{"compound": "PtCoNd₂O₆", "space_group": "P2₁/c, No. 14", "system": "at 300 K", "method": "r2SCAN+U", "lattice thermal conductivity within one 100 nm grain (a) [W/(m K)]": 3.5, "lattice thermal conductivity within one 100 nm grain (b) [W/(m K)]": 3.5, "lattice thermal conductivity within one 100 nm grain (c) [W/(m K)]": 4.0}
{"compound": "AgAlGeSe4", "space_group": "I-4", "system": "at 600 K", "method": "r2SCAN+rVV10", "lattice thermal conductivity within one 100 nm grain (a) [W/(m K)]": 0.77, "lattice thermal conductivity within one 100 nm grain (b) [W/(m K)]": 0.77, "lattice thermal conductivity within one 100 nm grain (c) [W/(m K)]": 0.80}